{"formula": "gaseous Ir(PF3)2", "case": "name: bis(trifluorophosphine)iridium", "xc": "ωB97X-D3(BJ)", "Ir–P distance (center to ligand) [angstrom]": 2.117, "P–Ir–P valence angle [degrees]": 100}